Simulation summary

- zirconium titanium nitride Zr3Ti4N7 (C2/m), +0.8% [001] uniaxial strain: PBEsol lattice constant a 10.23 Å, b lattice parameter 3.084 Å, lattice parameter c 9.359 Å, density 6.369 g/cm3, average nearest-neighbor distance 2.140 Å, minimum distance from N to its nearest neighbors 2.109 Å
- WMo3Se4Te4 (P-6m2), +2% biaxial strain in the (0001) plane: rev-vdW-DF2 lattice constant a 3.487 Å, lattice parameter c 26.78 Å, density 7.643 g/cm3, average nearest-neighbor distance 2.640 Å, minimum distance from Se to its nearest neighbors 2.572 Å, longest Se–neighbour distance in the first coordination sphere 2.581 Å
- intermetallic Ti3Nb (Imm2), ε_biax = -1% in the (100) plane: PBE lattice constant a 2.839 Å, b lattice parameter 9.349 Å, lattice parameter c 5.217 Å, density 5.673 g/cm3, average nearest-neighbor distance 2.733 Å, minimum distance from Ti to its nearest neighbors 2.716 Å
- lanthanum bismuth iron oxide LaBiFe2O6 (R3), ε_biax = -1.6% in the (0001) plane: r2SCAN lattice constant a 5.515 Å, lattice parameter c 13.89 Å, density 7.563 g/cm3, average nearest-neighbor distance 2.035 Å, minimum distance from Bi to its nearest neighbors 2.336 Å, longest Bi–neighbour distance in the first coordination sphere 2.400 Å
- intermetallic Ti8Fe7Al15 (Imm2): PBE lattice constant a 8.420 Å, b lattice parameter 8.464 Å, lattice parameter c 11.96 Å
- GeMgO5Ti (Amm2), ε_biax = +2.4% in the (010) plane: PBEsol lattice constant a 10.12 Å, b lattice parameter 3.595 Å, lattice parameter c 9.964 Å, density 4.119 g/cm3, average nearest-neighbor distance 1.890 Å, minimum distance from Mg to its nearest neighbors 1.988 Å
- vanadium niobium selenide VNbSe4 (Cmmm), ε_biax = -2% in the (001) plane: PBEsol lattice constant a 8.496 Å, b lattice parameter 8.559 Å, lattice parameter c 3.414 Å, density 6.149 g/cm3, average nearest-neighbor distance 2.435 Å, minimum distance from V to its nearest neighbors 2.408 Å
- sodium indium oxide NaInO2 (R-3m): PBE lattice constant a 3.280 Å, lattice parameter c 16.62 Å, density 5.463 g/cm3, average nearest-neighbor distance 2.291 Å, minimum distance from Na to its nearest neighbors 2.473 Å, longest Na–neighbour distance in the first coordination sphere 2.473 Å; vs experimental value: a = 3.235, c = 16.35 Å (CsCl2I type)
- yttrium palladium thallium oxide YPdTlO4 (I4mm): PBE lattice constant a 3.981 Å, lattice parameter c 11.90 Å, density 8.165 g/cm3, average nearest-neighbor distance 2.167 Å
- MnFe6Ga6 (Immm): PBE lattice constant a 4.967 Å, b lattice parameter 8.403 Å, lattice parameter c 8.590 Å
- antiperovskite Cr3GaN, -1.5% [111] uniaxial strain: PBE lattice constant a 3.817 Å, density 7.162 g/cm3, average nearest-neighbor distance 2.063 Å, minimum distance from Cr to its nearest neighbors 1.908 Å, longest Cr–neighbour distance in the first coordination sphere 1.908 Å, average transverse strain 0.528 %; vs experimental value: unstrained Cr3GaN (cubic, Pm-3m): a = 3.868 Å
- gallium aluminum sulfide GaAl3S4 (I-42m): PBEsol lattice constant a 7.360 Å, lattice parameter c 5.802 Å, density 2.947 g/cm3, average nearest-neighbor distance 2.428 Å, minimum distance from S to its nearest neighbors 2.267 Å, longest S–neighbour distance in the first coordination sphere 2.291 Å
- ruthenium iron telluride RuFeTe4 (P2/m): LDA lattice constant a 5.198 Å, b lattice parameter 3.895 Å, lattice parameter c 6.235 Å, density 8.778 g/cm3, average nearest-neighbor distance 2.525 Å, cell angle beta (conventional cell) 90.02 degrees
- indium scandium zinc oxide InScZnO4 (R3m), pressurized to 4 GPa: LDA lattice constant a 3.350 Å, lattice parameter c 25.83 Å, density 5.737 g/cm3, average nearest-neighbor distance 1.993 Å, minimum distance from Zn to its nearest neighbors 1.933 Å, longest Zn–neighbour distance in the first coordination sphere 1.996 Å
- intermetallic TaNbFe4In2 (R-3m), ε_biax = -1.2% in the (0001) plane: PBE lattice constant a 4.277 Å, lattice parameter c 21.40 Å, density 10.68 g/cm3, average nearest-neighbor distance 2.624 Å, minimum distance from Ta to its nearest neighbors 2.621 Å, longest Ta–neighbour distance in the first coordination sphere 2.679 Å
- C14 Os2Zr, pressurized to 4.5 GPa: r2SCAN lattice constant a 5.174 Å, lattice parameter c 8.533 Å, density 15.83 g/cm3, average nearest-neighbor distance 2.695 Å, minimum distance from Os to its nearest neighbors 2.497 Å, longest Os–neighbour distance in the first coordination sphere 3.065 Å; vs experimental value: Os2Zr (C14, P63/mmc) at ambient pressure: a = 5.18, c = 8.51 Å
- intermetallic MnCo4Ni3 (P-4m2): PBEsol lattice constant a 3.506 Å, lattice parameter c 6.904 Å, density 9.135 g/cm3, average nearest-neighbor distance 2.433 Å, minimum distance from Mn to its nearest neighbors 2.479 Å, longest Mn–neighbour distance in the first coordination sphere 2.515 Å
- cobalt rhenium chromium oxide Co2ReCrO6 (R3): PBE+U lattice constant a 5.149 Å, lattice parameter c 13.92 Å
- barium zirconium titanium oxide Ba2ZrTiO6 (P4/mmm), pressurized to 8 GPa: PBEsol lattice constant a 4.036 Å, lattice parameter c 8.006 Å, density 6.490 g/cm3, average nearest-neighbor distance 2.140 Å
- TiMoS4 (P-6m2), -4.5% biaxial strain in the (0001) plane: PBE+D3(BJ) lattice constant a 3.074 Å, lattice parameter c 12.04 Å, density 4.584 g/cm3, average nearest-neighbor distance 2.376 Å, minimum distance from Mo to its nearest neighbors 2.383 Å, longest Mo–neighbour distance in the first coordination sphere 2.383 Å
- Pr3MnZn10 (Pmmm): PBE lattice constant a 4.144 Å, b lattice parameter 4.402 Å, lattice parameter c 15.76 Å
- tantalum lead sulfide TaPbS2 (P63/mmc): r2SCAN lattice constant a 3.366 Å, lattice parameter c 17.90 Å, density 8.553 g/cm3, average nearest-neighbor distance 2.593 Å; vs experimental value: a = 3.32 Å (hexagonal)
- cobalt chromium oxide CoCrO4 (Pnma): PBEsol lattice constant a 9.865 Å, b lattice parameter 5.559 Å, lattice parameter c 4.526 Å, density 4.681 g/cm3, average nearest-neighbor distance 1.707 Å, minimum distance from Cr to its nearest neighbors 1.640 Å; vs experimental value: CoCrO4 (phase not stated): density 4 g/cm³ (298 K)
- Zn2InAs (P63/mmc), at 2 GPa: PBEsol lattice constant a 4.751 Å, lattice parameter c 7.951 Å, density 6.848 g/cm3, average nearest-neighbor distance 2.658 Å, mean bond length between the Zn site and its 11 nearest neighbours 2.973 Å
- barium strontium titanium oxide Ba2SrTi3O9 (P4/mmm): r2SCAN lattice constant a 3.970 Å, lattice parameter c 11.91 Å, density 5.750 g/cm3, average nearest-neighbor distance 2.139 Å, minimum distance from O to its nearest neighbors 1.935 Å, longest O–neighbour distance in the first coordination sphere 2.013 Å
- titanium vanadium oxide TiVO4 (Cmmm), ε_biax = -1.2% in the (100) plane: PBEsol lattice constant a 6.469 Å, b lattice parameter 6.424 Å, lattice parameter c 2.842 Å, density 4.578 g/cm3, average nearest-neighbor distance 1.908 Å, minimum distance from V to its nearest neighbors 1.892 Å
- potassium silver indium fluoride K2AgInF6 (Fm-3m): PBEsol lattice constant a 8.840 Å, density 3.990 g/cm3, average nearest-neighbor distance 2.314 Å
- Cd2IP (R3m): PBEsol lattice constant a 4.340 Å, lattice parameter c 22.61 Å, density 5.168 g/cm3, average nearest-neighbor distance 2.585 Å, minimum distance from P to its nearest neighbors 2.436 Å, longest P–neighbour distance in the first coordination sphere 2.509 Å
- cubic N4Si3: PBEsol lattice constant a 7.740 Å, density 4.019 g/cm3, average nearest-neighbor distance 1.805 Å, minimum distance from N to its nearest neighbors 1.775 Å, longest N–neighbour distance in the first coordination sphere 1.879 Å; vs experimental value: a = 7.738 Å (spinel-type high-pressure modification), density 3.93 g/cm³ (γ, structural data)
- ReS3SeSn (P3m1), +1.2% [0001] uniaxial strain: PBE+D3(BJ) lattice constant a 3.434 Å, lattice parameter c 11.98 Å, density 6.513 g/cm3, average nearest-neighbor distance 2.520 Å, minimum distance from Sn to its nearest neighbors 2.566 Å, longest Sn–neighbour distance in the first coordination sphere 2.699 Å
- PtMn3O7 (P21/m): PBE+U lattice constant a 6.446 Å, b lattice parameter 3.643 Å, lattice parameter c 10.65 Å, cell angle beta (conventional cell) 95.20 degrees
- GaTaO4 (Cmc21), -1% biaxial strain in the (010) plane: PBE lattice constant a 3.690 Å, b lattice parameter 16.30 Å, lattice parameter c 5.120 Å, density 6.784 g/cm3, average nearest-neighbor distance 1.904 Å, minimum distance from Ga to its nearest neighbors 1.898 Å